{"formula": "MnBaSbSe4", "sg": "C2/m", "xc": "r²SCAN", "min(E_non-FM) − EFM [meV per magnetic atom]": -19}
{"formula": "Fe2NiSiO6", "sg": "P-1", "xc": "r2SCAN+U", "min(E_non-FM) − EFM [meV per magnetic atom]": -136}
{"formula": "Zr3MnN5", "sg": "P2/m", "xc": "r²SCAN", "min(E_non-FM) − EFM [meV per magnetic atom]": -19}
{"formula": "ScZr3Fe3RuSn4", "sg": "Pm", "xc": "r²SCAN", "min(E_non-FM) − EFM [meV per magnetic atom]": -74}
{"formula": "Nb2V4O9", "sg": "P-3c1", "xc": "r²SCAN", "min(E_non-FM) − EFM [meV per magnetic atom]": -257}
{"formula": "Ca2Mg3CdNiS7", "sg": "R3m", "xc": "r²SCAN", "min(E_non-FM) − EFM [meV per magnetic atom]": -7.9}
{"formula": "AlFe3C", "sg": "R-3m", "xc": "r²SCAN", "min(E_non-FM) − EFM [meV per magnetic atom]": -82}
{"formula": "Mn3TeO6", "sg": "R3", "xc": "r2SCAN+U", "remark": "the magnetic order is undecided", "min(E_non-FM) − EFM [meV per magnetic atom]": -29}
{"formula": "Mn2SrP2", "sg": "P-3m1", "xc": "r2SCAN+rVV10", "min(E_non-FM) − EFM [meV per magnetic atom]": -384}
{"formula": "TlYbZnCl7", "sg": "P-1", "xc": "r²SCAN", "min(E_non-FM) − EFM [meV per magnetic atom]": -4}
{"formula": "NiCd4O5", "sg": "R-3m", "xc": "r2SCAN+U", "min(E_non-FM) − EFM [meV per magnetic atom]": -2}
{"formula": "Co2Al2S5", "sg": "Pm", "xc": "r2SCAN+rVV10", "min(E_non-FM) − EFM [meV per magnetic atom]": -180}
{"formula": "TaScFeO5", "sg": "P21", "xc": "r2SCAN+U", "min(E_non-FM) − EFM [meV per magnetic atom]": -1.6}
{"formula": "Mn3Ti3Ge2Si", "sg": "P-62m", "xc": "r²SCAN", "min(E_non-FM) − EFM [meV per magnetic atom]": 94}
{"formula": "TcCCl7", "sg": "P-1", "xc": "r2SCAN+rVV10", "min(E_non-FM) − EFM [meV per magnetic atom]": -4}
{"formula": "Y2CoTi2N5", "sg": "Cmcm", "xc": "r²SCAN", "min(E_non-FM) − EFM [meV per magnetic atom]": -14}
{"formula": "MnNbSi", "sg": "P-62m", "xc": "r²SCAN", "min(E_non-FM) − EFM [meV per magnetic atom]": -79.3}
{"formula": "Ti2MnNiN4", "sg": "P4/mmm", "xc": "r²SCAN", "min(E_non-FM) − EFM [meV per magnetic atom]": -205}